When orthorhombic Na5CuO5C (Pmm2, #25) is calculated with r²SCAN, the ΔHf is -1.53 eV atom⁻¹. We ran r2SCAN+U on orthorhombic RhCuCsF6 (Imma, #74) and found that its ΔHf is -2.19 eV atom⁻¹. When rhombohedral YBaS2 (R3m, #160) is calculated with r2SCAN+rVV10, the ΔHf is -2.29 eV atom⁻¹. We ran r2SCAN+rVV10 on tetragonal TeSe (I4/m, #87) and found that its ΔHf is 0.12 eV atom⁻¹. We ran r²SCAN on Ba6Ru3O14 (P3) and found that its ΔHf is -2.13 eV atom⁻¹. When Ca2N2At (C2/c) is calculated with r²SCAN, the ΔHf is -0.99 eV atom⁻¹. When triclinic C20H14N2 (P-1, #2) is calculated with r2SCAN+rVV10, the ΔHf is 0.15 eV atom⁻¹. We ran r²SCAN on monoclinic ZrScC (C2/m, #12) and found that its ΔHf is -0.64 eV atom⁻¹. When monoclinic C10H10Cl2CoN2O2 (C2/c, #15) is calculated with r2SCAN+rVV10, the ΔHf is -0.32 eV atom⁻¹. We ran r2SCAN+rVV10 on KNaPdCl6 (P312) and found that its ΔHf is -1.32 eV atom⁻¹. We ran r²SCAN on orthorhombic SnCu (Cmcm, #63) and found that its ΔHf is 0.10 eV atom⁻¹. We ran r2SCAN+U on LiNiGeO4 (Imma) and found that its ΔHf is -1.73 eV atom⁻¹.